With DFT (r2SCAN), we obtain for YScO2S (P4mm) a formation enthalpy of -3.42 eV/atom. Calculations on Mg2Ag2Ga2Se3S3 (P1) with DFT (PBEsol) yield a formation enthalpy of -0.73 eV/atom.